Crystal & Symmetry & System & Theory & Remark & (+/0) CTL above the VBM [eV] & (+/0) CTL below the CBM [eV] \\
\hline
WO3 & P21/c & interstitial K & HSE06 & a lower state may be missing; a less sure level; the host's gap is unsure; this method missed its lab check & 2.97 & 0.15 \\
diamond-cubic germanium & - & Si$_\text{Ge}$–N$_\text{Ge}$, spin-polarized, total moment 0 μB at charge state +1 and 1 μB at charge state 0 & HISS & this method missed its lab check & 0.11 & 0.96 \\